Computed values

Q: What does hybrid DFT (HSE06) give for PtCs₂I₂Br₂ (Pmm2, no. 25)?
A: The ρ_calc is 4.309 g/cm^3, the avg. NN distance r_NN is 2.876 Å, the lattice constant a is 5.104 Å, the unit-cell parameter b is 8.133 Å, the c-axis lattice parameter is 8.120 Å and the mean nearest-neighbour distance of I is 2.598 Å.

Q: What does DFT (LDA) give for N substituting for C in Y6In2C (Fm-3m) (1 in 4) (remark: doubtful: it includes the strain energy of another functional's geometry)?
A: The substitutional energy is -2.97 eV.

Task: estimate the optB88-vdW result for Sb(Ge) in cubic antiperovskite Ca₃GeO (Pm3̄m, no. 221) (1 in 8) (remark: doubtful: it includes the strain energy of another functional's geometry).
Answer: substitutional energy -0.67 eV

Q: What does DFT (r2SCAN) give for MoW₂TaS₈ (Cm, no. 8)?
A: The DOS near E_F (about ±0.4 eV) is 0.238 states/eV per atom.